DFT results

* an isolated pair of neutral Zn and Ru atoms, lowest electronic state found, spin-unrestricted: scalar-relativistic LDA (remark: unlike r2SCAN's) net number of unpaired spins (0.4 Å apart) 0.00, net number of unpaired spins (2.2 Å apart) 2
* an isolated pair of neutral As and La atoms, lowest electronic state found, spin-unrestricted: scalar-relativistic ωB97M-V (remark: unlike r2SCAN's) net number of unpaired spins (0.7 Å apart) 2, net number of unpaired spins (1.5 Å apart) 0.00